First-principles data

NbAl2 [Cmmm] by r2SCAN → bulk modulus B 136 GPa
tetragonal CaMg₈Pd₄ [I4/mmm, no. 139] by r2SCAN → number of electrons in occupied 4d states per Pd atom 9.6, occupied Pd 4d band centre relative to EF -3.17 eV
rhombohedral RbBe₂RhF₈ [R3̄m, no. 166] by r2SCAN → distance between the nearest beryllium and fluorine atoms 1.47 Å, distance between the nearest rhodium and fluorine atoms 1.97 Å, distance between the nearest rubidium and fluorine atoms 3.07 Å
orthorhombic Y₂RhB₆ [Pbam, no. 55] by r2SCAN → ε″ (interband, 0.5 eV) 39, ε″ (interband, 0.75 eV) 26, ε″ (interband, 1 eV) 16, ε″ (interband, 1.25 eV) 12, ε″ (interband, 1.5 eV) 14, ε″ (interband, 2 eV) 15